First-principles data

CdGe0.875Si0.125As2 (I-42d), random alloy by r2SCAN+rVV10 -> mixing energy 0.4 meV/atom, interaction parameter 0.015 eV per shared site, density 5.52 g/cm³, volume above Vegard's law 0.0 %
Ca4PNSe (Cmcm), (001) surface, ending in half a plane of Ca over Ca2PNSe, from the bulk band edges by r²SCAN -> ionization energy 2.00 eV